- TiTaNb$_2$C$_4$ (I$\bar{4}$m2, #119): r2SCAN D(E) averaged from about 0.2 eV below to about 0.2 eV above E$_F$ 0.316 states/eV per atom, Voigt–Reuss–Hill shear modulus 224.8 GPa, Hill Young's modulus E$_H$ 542.7 GPa, elastic stiffness coefficient c$_{11}$ 676.3 GPa, elastic stiffness coefficient c$_{12}$ 123.1 GPa, elastic stiffness coefficient c$_{13}$ 125.3 GPa
- antiperovskite Lu3InN (Pm-3m): LDA D(E) averaged from about 0.2 eV below to about 0.2 eV above E$_F$ 0.348 states/eV per atom